First-principles data

formula  space group  case  method  remark  electron affinity [eV]
SiAs$_2$  -  neutral V$_\text{Si}$ (site 2 of 2) in a sheet, supercell of 48 atoms  r²SCAN+rVV10  -  5.00
(010)-oriented Pb$_3$S$_2$Se surface  P2$_1$/m  d$_{slab}$ = 4.2 Å  HSE06  -  2.87
(100)-oriented Ba$_4$As$_2$O surface  I4mm  d$_{slab}$ = 12.6 Å  N12-SX  -  1.85
(100)-oriented In$_2$Se$_5$ surface  I4/m  d$_{slab}$ = 10.9 Å  GGA-PBEsol  -  4.66
CuAl2Se3I  Cm  (010) surface, 3.9 Å film  r²SCAN  -  3.52
(010)-oriented Sc$_2$Ge$_2$Te$_5$ surface  Cm  d$_{slab}$ = 11.7 Å  optPBE-vdW  -  3.98
(010)-oriented CaPb$_4$S$_5$ surface  Immm  d$_{slab}$ = 8.8 Å  LAK  -  2.98
(010)-oriented BeCd$_2$SeTe$_2$ surface  Imm2  d$_{slab}$ = 8.5 Å  HSEsol  -  3.58
Cu2SiO3  Cmc21  (110) surface, 4.7 Å film  GAM  -  4.45
(110)-oriented MgSnN$_2$ surface  I$\bar{4}$2d  d$_{slab}$ = 3.4 Å  TPSS  -  3.97
Ge$_8$S$_3$Se$_3$Te$_2$  Cm  atomically thin sheet, 2 monolayers  HSE06  doubtful  3.34
(010)-oriented K$_2$HgTe$_2$ surface  C2/m  d$_{slab}$ = 10.6 Å  r²SCAN  -  2.75